Computed values

Q: What does HSE12 give for AlGaCdSSe3 [P1, no. 1] (biaxially strained by +2% in the (001) plane, cell otherwise fixed)?
A: The min. optical phonon freq. at Γ (imag. as negative) is 66.86 cm⁻¹.

Task: estimate the r2SCAN result for CrGe2 [I4/mmm, no. 139].
Answer: min. optical phonon freq. at Γ (imag. as negative) 191.0 cm⁻¹

Q: What does r2SCAN give for Ru4NiCo3 [Im-3m, no. 229] (lattice fixed to that of Co3NiMn4)?
A: The min. optical phonon freq. at Γ (imag. as negative) is -127.6 cm⁻¹.

Task: estimate the MACE-MPA-0 (machine-learned potential) result for W2TaMo2N5 [P3m1, no. 156].
Answer: min. optical phonon freq. at Γ (imag. as negative) 71.96 cm⁻¹

Task: estimate the HSE06 result for NbTaSnO6 [Cm, no. 8].
Answer: min. optical phonon freq. at Γ (imag. as negative) -59.99 cm⁻¹

Q: What does r2SCAN give for SrPb3S4 [R-3m] (+1% uniaxial strain along [1-100])?
A: The min. optical phonon freq. at Γ (imag. as negative) is 31.76 cm⁻¹.

Task: estimate the r2SCAN result for SnIr3Ti3Li3Si2 [Imm2, no. 44] (biaxially strained by +2.25% in the (100) plane, cell otherwise fixed).
Answer: min. optical phonon freq. at Γ (imag. as negative) 95.18 cm⁻¹

Task: estimate the MACE-MPA-0 (machine-learned potential) result for TaInY2O7 [Ama2, no. 40].
Answer: min. optical phonon freq. at Γ (imag. as negative) 37.75 cm⁻¹

Task: estimate the r2SCAN result for chalcopyrite SnMgAs2 [I-42d, no. 122].
Answer: min. optical phonon freq. at Γ (imag. as negative) 67.48 cm⁻¹, lattice thermal conductivity at 300 K, averaged over x, y and z 13.63 W/(m·K), in-plane (⊥ c) lattice thermal conductivity at 300 K 13.45 W/(m·K), κph ∥ c at 300 K 13.99 W/(m·K) and lattice thermal conductivity (κxx + κyy + κzz)/3 at 300 K with one isotope per element 13.91 W/(m·K)

Task: estimate the r2SCAN result for InGa6P7 [Imm2].
Answer: min. optical phonon freq. at Γ (imag. as negative) 60.49 cm⁻¹, ε∞ (isotropic average) 9.465 and long-wavelength index of refraction (isotropic average) 3.076

Q: What does HSE06 give for AlCoVLi [F-43m, no. 216] (+2.4% equibiaxial strain in (001))?
A: The min. optical phonon freq. at Γ (imag. as negative) is 202.0 cm⁻¹.

Task: estimate the SevenNet-0 (machine-learned potential) result for PbSe2 [Pa-3, no. 205] (+1.2% equibiaxial strain in (111)).
Answer: min. optical phonon freq. at Γ (imag. as negative) 12.25 cm⁻¹